Computed values

With r2SCAN-D4//ωB97X-D3(BJ), we obtain for gaseous Mo(PMe3) (name: (trimethylphosphine)molybdenum) (remark: not checked against measurements; a ground state's spin is unsure) an IP_vert of 5.12 eV, an adiabatic ionization energy (AIE) of 4.99 eV, a VEA of 0.04 eV and an electron affinity (adiabatic) of 0.05 eV.

With scalar-relativistic LDA, we obtain for a neutral Tl atom interacting with a neutral Bi atom in vacuum (lowest electronic state found, relative to the separate atoms) (remark: not checked against measurements) an interatomic potential at 1 Å of 436.0 eV and an interatomic potential at 1.1 Å of 277.6 eV.